At the r2SCAN meta-GGA level, Fe3Rh2Al (P4/mmm, tetragonal) shows a bulk modulus of 203 GPa.
At the r2SCAN meta-GGA level, TaW2C (P4/nmm, tetragonal) shows a bulk modulus of 309 GPa.
At the r2SCAN meta-GGA level, KMnS2 (P-1, triclinic) shows a bulk modulus of 28 GPa.
At the r2SCAN meta-GGA level, YPd5Si (P4/mmm, tetragonal) shows a bulk modulus of 154 GPa.